Simulation summary

Compound, Symmetry, Case, Method, Result
2H-AlN, -, under uniaxial strain of -1% in the [0001] direction, PBEsol+D3(BJ), "energy relative to the unstrained cell 1.080 meV/atom; uniaxial stress, positive in tension -2.943 GPa"
Ti2MoPt, Fm-3m, lattice parameters set to Hf2MoPt values, r2SCAN meta-GGA, mean distance to the nearest neighbour 2.849 Å; mean distance from the Ti site to its 8 nearest neighbours 2.849 Å